formula	system	functional	remark	reactive adsorption energy relative to the gas-phase molecule (negative = exothermic) [eV]
Si(OEt)4 adsorbed on Si(100)-(2×1), with one F on each dimer atom	coverage 0.85 per nm², reacted: split into SiC6H15O3F (with F from the surface, unbound) and C2H5O (on Si), 1 Si-O bond opened	ωB97M-V//r²SCAN+rVV10	not checked against measurements; other products may be lower	-1.16
SiF4 adsorbed on α-cristobalite SiO2(101) with 2.4 OSiMe3 and 2.4 OH per nm²	coverage 0.61 per nm², reacted: split into SiCH3F3 (with CH3 from the surface, unbound) and F (on Si), 1 Si-F bond opened	ωB97M-V//r²SCAN+rVV10	not checked against measurements; one of several forms of this termination; other products may be lower	-0.93
Cu(111) with adsorbed SbBr3 and no other surface species or termination layer	coverage 1.14 per nm², reacted: split into Sb (on Cu) and 3 × Br (on Cu), 3 Br-Sb bonds opened	vdW-DF2	the same calculation in r2SCAN+rVV10 missed its lab check; other products may be lower	-2.24
Hf(NMe2)4 adsorbed on aminated monoclinic HfO2(001), with 3.8 bridging NH2 and 3.8 bridging OH per nm²	coverage 0.95 per nm², reacted: HfC8H25N4 (with H from the surface, on N and O)	RPBE-D3//r²SCAN+rVV10	not checked against measurements; the surface is metastable, as it has a lower form; other products may be lower	-1.86
B2H6 adsorbed on bare TiN(111), ending in Ti	coverage 1.08 per nm², reacted: split into 2 × BH2 (on Ti) and 2 × H (on Ti), 4 B-H bonds opened	r²SCAN+rVV10	this method missed its lab check; may include a change of the slab's magnetic state; the slab's magnetism is unchecked; the slab's magnetism is probably much exaggerated	-5.63
Ni(111) with adsorbed HBr and no other surface species or termination layer	coverage 1.20 per nm², reacted: split into Br (on Ni) and H (on Ni), 1 Br-H bond opened	rev-vdW-DF2	the same calculation in r2SCAN+rVV10 missed its lab check; other products may be lower	-2.17